DFT results

| Compound | Space group | System | Theory | Remark | Magnetization M [μB/atom] |
|---|---|---|---|---|---|
| KTi2TaO6 | P4mm | at 5 GPa | r2SCAN | not the ground state | 0.17 |